LiSn2BiSe4 [P2/m], neutral Li-on-Bi antisite, 32-atom cell, from the pure elements
functional: DFT-r2SCAN
formation energy E_f: -1.35 eV

Ga2 La1 O6 Y1 [R32]
functional: SCAN+rVV10
electron effective mass: 0.51 m₀

Au1 Pd5(1 0 0) surface [C2/m], 6.8 Å film
functional: MVS
N(E) within ~0.2 eV of E_F: 2.118 states/eV per atom

As5 Ga6 Sb1 [Pm], neutral Ga vacancy (site 6 of 6), 48-atom cell
functional: DFT-HSE06
calculated widest DOS gap near the Fermi level E_F: 0.752 eV
calculated electronic gap between occupied and empty levels: 0.000 eV

Pd6 Sn1 Sr2 [C2/m]
functional: PET-OMat-S (machine-learned potential)
ΔE_f: -0.58 eV atom⁻¹

SrHfP2 [R3m], Te substituting for P (6-fold site), 1 in 14
functional: HISS
N(E) within ~0.4 eV of E_F: 0.155 states/eV per atom

Al12 Co1 Ni2 [C2/m]
functional: DFT-PBEsol
ρ_calc: 3.670 g/cm3
mean NN distance: 2.458 angstrom
lattice parameter a: 7.756 angstrom
length of lattice vector b: 10.90 angstrom
length of lattice vector c: 5.356 angstrom
β (conventional cell): 92.41 degrees

As6 Ca3 Hf1 Sc2(0 1 0) surface [C2/m], 17.7 Å film
functional: r²SCAN+SOC
remark: doubtful: it includes the strain energy of another functional's geometry
γ_surf: 0.83 J/m^2

Cu2 F2 H3 K1 O8 P2 [C2/m]
functional: DFT-r2SCAN
lattice parameter a: 9.084 angstrom
length of lattice vector b: 6.351 angstrom
length of lattice vector c: 7.826 angstrom

TiAl2 [Pmmn], (010) surface, 5.6 Å film
functional: DFT-PBEsol
N(E) within ~0.2 eV of E_F: 0.968 states/eV per atom

ordered Li2RhAl0.25Ga0.75 [P-43m], Cd incorporated on the Ga sublattice, 1 in 6
functional: SCAN
N(E) within ~0.4 eV of E_F: 0.310 states/eV per atom

Ga1 Nb1(0 0 1) surface [I41/amd], 4.9 Å film
functional: TM
calculated band gap: 0.00 eV

As1 Ga2 In1 Sb2 [P3m1], Zn incorporated on the Ga sublattice (site 2 of 4), 1 in 12
functional: DFT-r2SCAN
remark: doubtful
substitution energy: 0.34 eV

Ag1 Li2 S3 Se1 V1 [Cm]
functional: TASK
electron effective mass: 3.29 m₀

ordered Hf2Mo0.5W0.5Pb [P4/mmm]
functional: DFT-PBEsol
calculated band gap: 0.00 eV

C3 N3 Si2 Ti8 [P-3m1], Zr incorporated on the Ti sublattice (next to 6 N), 12.5% Zr
functional: DFT-r2SCAN
lattice parameter a: 3.065 angstrom
length of lattice vector c: 22.78 angstrom
average distance from the impurity site to the 6 nearest atoms: 2.255 angstrom
volumetric strain based on volume per atom: 3.349 %